DFT results

Within DD-PBE0 on HSE06 geometries, a substitutional Sn impurity at the Al site (Sn_Al) in AlN (charge 0, spin 1/2, about Cs symmetry, nucleus: Al with 4 N at 1.89 to 1.90 Å, 5.22 Å from the atom with the most spin) (remark: this charge is never the stable one; rough, as it's sensitive to the k-mesh; the isotropic part lacks core polarization) is found to have an isotropic hyperfine parameter a for ²⁷Al of 9.99 MHz and a ²⁷Al anisotropic hyperfine constant b (A∥ = a + 2b) of 0.32 MHz. A substitutional Hf impurity at the Al site adjacent to a substitutional F impurity at the O site (Hf_Al–F_O) in θ-Al2O3 (charge -1, spin 1/2, on the O site with 3 Al at a mean 1.83 Å and the Al site with 6 O at a mean 1.93 Å, about C1 symmetry, nucleus: Al with 3 O at 1.80 to 1.89 Å, 2.8 Å from the atom with the most spin) was studied in DD-PBE0 on HSE06 geometries (remark: the isotropic part lacks core polarization), where its isotropic hyperfine parameter a for ²⁷Al equals 5.94 MHz and its ²⁷Al anisotropic hyperfine constant b (A∥ = a + 2b) equals 12.0 MHz.